First-principles data

When the reaction MoOI3* → MoOI2* + I* on Mo(110) precovered with 14.3 Si per nm² (1.12 nm² cell) is calculated with harmonic transition-state theory on r2SCAN+rVV10//rev-vdW-DF2 (remark: the same calculation in rev-vdW-DF2 missed its lab check on clean surfaces' barriers; the surface itself rearranges), the log10 of the backward rate constant in s⁻¹ (300 °C, per site at unit coverages) is 6.8.

We ran PBEsol ΔSCF on r2SCAN+rVV10 geometries on a Cl atom (in Cl3Hf; bonded to Hf; Cl-Hf 2.32 Å) of the adsorbed product of the step HfCl4 → HfCl3* + Cl* on bixbyite In₂O₃ exposing an adsorbate-free (111) plane (coverage 0.56 per nm²) (remark: its lab check passed, but had no case like this; the product may have lower forms) and found that its core-level Cl 2p3/2 binding energy (from the vacuum level of the adsorbate-free surface, calibrated to one measured line) is 203.73 eV.